Compound & Symmetry & Case & Method & Resistivity times mean free path, ρλ (in the basal plane) [10⁻¹⁶ Ω m²] & Resistivity times mean free path, ρλ (along c) [10⁻¹⁶ Ω m²] \\
\hline
AuCu & P-6m2 & - & vdW-DF2 & 9.006 & 9.445 \\
NbRhCo$_{2}$ intermetallic & P4/mmm, no. 123 & - & LDA & 9.010 & 8.386 \\
ZrTiAgIn intermetallic & P4mm, no. 99 & - & PBEsol & 10.03 & 24.66 \\
AuZn$_{2}$Al intermetallic & I$\bar{4}$m2, no. 119 & lattice fixed to that of CuZn$_{2}$Al & PBEsol & 7.781 & 7.511 \\